DFT results

niggliite (PtSn), +2% uniaxial strain along [11-20]
functional: PBEsol
density of states at the Fermi level: 0.366 states/eV per atom
mean Fermi speed: 9.790 10⁵ m/s
strain energy Es: 1.573 meV atom⁻¹
uniaxial normal stress (compression negative): 1.259 GPa